r²SCAN+rVV10 predicts that orthorhombic HfO2 (space group Pbca, antipolar) (epitaxially strained to the (111) plane of the polar phase at -1% biaxial strain, in its own lowest-energy orientation) has a mean net Bader charge of Hf of 2.73 e and a mean net Bader charge of O of -1.36 e.

r²SCAN+rVV10 predicts that the polar o-phase of Hf0.5Zr0.5O2 (Pca2₁) ((111) thin film under +2% biaxial strain, one quasirandom Hf16Zr16O64 supercell) has a mean net Bader charge of Hf of 2.73 e, a mean net Bader charge of Zr of 2.69 e and a mean net Bader charge of O of -1.36 e.